Simulation summary

BaAgSb in P-6m2 by r2SCAN+rVV10 -> bulk modulus B0 46 GPa
KLiS in P4/nmm, #129 by DFT (r2SCAN) -> bulk modulus B0 31 GPa
Mg4IrPt2 in R-3m, #166 by DFT (r2SCAN) -> bulk modulus B0 107 GPa
ordered RuSb1.5As0.5 in Pm, #6 by DFT (r2SCAN) -> bulk modulus B0 132 GPa
WNi2Rh6 in C2/m, #12 by DFT (r2SCAN) -> bulk modulus B0 270 GPa
Ti2IrPdCu2Ga2 in P-4m2, #115 by DFT (r2SCAN) -> bulk modulus B0 177 GPa
LiSrGaN2 in C2/m, #12 by DFT (r2SCAN) -> bulk modulus B0 95 GPa
Y2NiRh in Amm2, #38 by DFT (r2SCAN) -> bulk modulus B0 91 GPa
Ta3Nb4Zn in P4/mmm, #123 by DFT (r2SCAN) -> bulk modulus B0 181 GPa
BaSrNiGe in R3m, #160 by r2SCAN+rVV10 -> bulk modulus B0 22 GPa
DyRhBi in P-62m, #189 by DFT (r2SCAN) -> bulk modulus B0 107 GPa
NaGdGeO4 in Pnma by DFT (r2SCAN) -> bulk modulus B0 92 GPa
YAl4 in Imma, #74 by DFT (r2SCAN) -> bulk modulus B0 81 GPa
SrPtGe in P213, #198 by DFT (r2SCAN) -> bulk modulus B0 78 GPa
Y2MoRu3 in R-3m, #166 by DFT (r2SCAN) -> bulk modulus B0 165 GPa
CaNiIrGa2 in I-4m2 by DFT (r2SCAN) -> bulk modulus B0 102 GPa